Computed values

We ran r2SCAN meta-GGA on lead magnesium selenide (Pb$_2$MgSe$_3$) (space group Immm) and found that its calculated bandgap energy is 0.89 eV.

We ran HSE06 hybrid DFT on B2 TiRu (shear strain of +2.25% between the [110] and [001] directions) and found that its calculated bandgap energy is 0.00 eV. In experiments on unstrained TiRu (B2, Pm-3m), the band gap is 0 eV (a metal, no gap).

We ran PBEsol+U on Ag4NpO5 (space group I4/m) and found that its calculated bandgap energy is 0.00 eV.

When B7N2P2As3 (space group Cm) is calculated with DFT (PBEsol), the calculated bandgap energy is 0.48 eV.